low quartz (SiO₂), Ag interstitial, charge +2, spin 1/2, about C2 symmetry, nucleus: O with 2 Si at 1.69 Å and 1 Ag at 2.06 Å, 2.06 Å from the atom with the most spin, mean of 2 alike by HSE -> isotropic ¹⁷O hyperfine coupling a -41.7 MHz, axial ¹⁷O hyperfine coupling b (A∥ = a + 2b) -23.1 MHz, quadrupole coupling eQVzz/h of ¹⁷O 6.22 MHz, field-gradient asymmetry η 0.23, net spin on the atom (in its Voronoi cell) 0.129 electrons, net s spin on the atom (in its PAW sphere) 0.006 electrons